Calculated properties

With HSE06 hybrid DFT, we obtain for P on N's site in free-standing monolayer h-BN (remark: depends on the cell's size; a lower bound, as the guest's own compounds aren't counted; not checked against measurements) a formation energy for q = 0, B-rich, with μ_P set by black P of 1.36 eV and a formation energy for q = 0, N-rich, with μ_P set by black P of 4.03 eV.
Calculations on the reaction CH2C* → CH2* + C* on Si-terminated HfSi(210) (axes b < c < a) with rev-vdW-DF2 (remark: not checked against measurements; the surface itself rearranges) yield a reaction energy for separately adsorbed reactants and products of 0.77 eV.
Calculations on the etch step *HfCl3 + HF(g) → *HfCl3-F + H (on 1 O) (HF splitting its H-F bond) on chlorinated monoclinic HfO2(-111), with 2.3 terminal Cl and 6.9 bridging Cl per nm² (1.31 nm² cell) with r²SCAN+rVV10 (remark: includes the strain of a crowded layer) yield a Hf-F separation at the saddle point (bond formed in the reaction) of 2.18 Å, a F-H separation at the saddle point (bond broken in the reaction) of 1.25 Å and a lower limit of the imaginary vibrational frequency at the transition state of 668 cm-1.
With transition-state theory on r²SCAN+rVV10, we obtain for the reaction Si-O + H2 → Si-H + H-O of one molecule with one Si-O bond in amorphous SiO2 with one OH group to six Si (modelled as Si36O75H6) (at one 1.61 Å bond picked as typical, with the attacked Si bonded to 4 O, and the leaving O to 2 Si at an angle of 134° to the bond) (remark: not checked against measurements; the glass is a bond-switching model; no tunnelling or back reaction) a log10(A/s⁻¹) at 900 °C (ZPE term included in A) of 9.8.
Calculations on a C atom (in C11H24N3Zr; bonded to H, 2 C and Zr; one of 5 alike) of reacted ZrCp(NMe2)3 (turned into C11H24N3Zr (with H from the slab, on Ga and O)) on OH-terminated amorphous InGaZnO4 (6.9 OH nm⁻²) (adsorption density 0.86 nm⁻²) with r²SCAN ΔSCF on r²SCAN+rVV10 geometries (remark: not checked against measurements; one small patch, and a learned potential made the glass; the surface is metastable, as it has a lower form; other products may be lower) yield a core-level C 1s binding-energy shift (relative to C bonded to H, 2 C and Zr in gaseous ZrCp(NMe2)3) of -0.01 eV, an initial-state part of the C 1s shift (relative to C bonded to H, 2 C and Zr in gaseous ZrCp(NMe2)3) of 0.88 eV and a final-state (screening) part of the C 1s shift (relative to C bonded to H, 2 C and Zr in gaseous ZrCp(NMe2)3) of -0.89 eV.
Calculations on the [010] step on the (100) surface of TiN [#225] (no reconstruction, monolayer-high) with r²SCAN+rVV10 on rescaled PBEsol geometries (remark: this method missed its lab check) yield a formation energy per unit step length extrapolated to the non-interacting step limit from terrace widths between 4.2 and 12.6 Å of 239.8 meV/Å.
With r2SCAN meta-GGA, we obtain for monoclinic HfO2, space group P21/c, doped with lanthanum (6.25% of cation sites) and containing 1.56% compensating oxygen vacancies (Hf30La2O63 SQS supercell, one configuration, matched to the polar phase's (001) plane at +1% biaxial strain, own lowest-energy orientation) (remark: not checked against measurements) a calculated band gap (counting any defect levels) of 4.17 eV.
With r²SCAN-D4//ωB97X-D3(BJ), we obtain for the gas-phase dissociative electron attachment e⁻ + dmbd → CH3C(CH2)C(CH)CH3⁻ + H (parent molecule: 2,3-dimethyl-1,3-butadiene) (remark: not checked against measurements) a thermodynamic threshold (T = 0 K) of 3.66 eV.
Calculations on an O atom (bonded to 3 Ga; 2.58 Å from the defect) at an O vacancy (charge 0; the missing O was bonded to 1 In and 2 Ga; nearest metals Ga at 1.6 Å, In at 1.6 Å, Ga at 2.7 Å, Ga at 3.0 Å and In at 3.2 Å) in a-In-Ga-O (cation ratio In:Ga = 1:1) with r2SCAN meta-GGA (remark: such values missed their lab check; a learned potential made the glass) yield a ¹⁷O NMR quadrupolar coupling parameter C_Q of 4.69 MHz and a quadrupolar asymmetry parameter ηQ of 0.47.
Calculations on bond scission in COH* to give OH* and C* on a δ-Ni2Si(100) slab terminated by Ni atoms (bulk cell with b < a < c) with r²SCAN+rVV10//rev-vdW-DF2 (remark: the same calculation in rev-vdW-DF2 missed its lab check) yield an activation energy from the adsorbed reactant of 1.06 eV.
Calculations on an In atom (bonded to 6 O at 2.06 to 2.45 Å) in In2O3 with an amorphous structure (non-defective cell, melt-quench realization 2) with r2SCAN meta-GGA (remark: such values missed their lab check, which had only other elements; a learned potential made the glass) yield a ¹¹⁵In NQCC (C_Q) of -271 MHz and a quadrupolar asymmetry parameter ηQ of 0.55.
Calculations on an O atom (bonded to 2 In and 2 Zn; 3.37 Å from the defect) at interstitial H (charge -1; as H on metal; nearest metals Ga at 1.8 Å, In at 2.1 Å, Zn at 2.6 Å, Zn at 2.7 Å and In at 3.0 Å) in amorphous indium gallium zinc oxide with an atomic ratio of In:Ga:Zn = 2:1:1 with LAK on r²SCAN geometries (remark: such values missed their lab check; a learned potential made the glass; usually not the lowest form at this charge) yield a ¹⁷O NMR quadrupolar coupling parameter C_Q of 2.04 MHz.